First-principles data

Within DFT (LDA), cubic ScPb$_2$TaO$_6$ (Fm-3m) is found to have a mean atomic volume of 13.0 Å^3/atom. Li4OI2 (I4/mmm) was studied in DFT-r2SCAN (remark: doubtful: it includes the strain energy of another functional's geometry), where its ΔH$_f$ equals -1.71 eV/atom. Within DFT (LDA), wurtzite magnesium sulphide (P6$_3$mc) is found to have a bulk modulus B$_0$ of 59 GPa. Experiment gives MgS (Fm-3m) a bulk modulus of 78.9 GPa. Within PBE+D3(BJ), Mg2CaCl6 (C2/m) is found to have a low-frequency dielectric constant of 5.6. Within DFT-PBEsol, SnSi$_2$CGe$_2$ (Imm2) (+1.5% shear strain between [001] and [100]) is found to have a mean nearest-neighbor separation of 2.223 Å, a minimum first-shell distance around Sn of 2.262 Å and a longest Sn–neighbour distance in the first coordination sphere of 2.262 Å. Within PET-MAD-S 1.6 (machine-learned potential), MgF2 (Pa-3) is found to have a ΔH$_f$ of -3.80 eV/atom. When MgF2 (P42/mnm) is measured, the formation enthalpy is -1124 kJ/mol (298 K, fluorine bomb calorimetry). PdPt$_3$SiGe$_3$ (Pm) (+1.6% biaxial strain in the (010) plane) was studied in DFT-PBEsol, where its density of electronic states g(E) within roughly 0.2 eV on either side of the Fermi level equals 0.257 states/eV per atom, its ΔE vs. the undeformed cell equals 4.864 meV/atom and its mean in-plane stress σ$_∥$ (positive = tensile) equals 3.072 GPa. copper gallium disulfide (CuGaS$_2$) (P3m1) (-1.5% biaxial strain in the (0001) plane) was studied in DFT-PBE, where its density of electronic states g(E) within roughly 0.2 eV on either side of the Fermi level equals 0.126 states/eV per atom and its mean in-plane stress σ$_∥$ (positive = tensile) equals -2.126 GPa.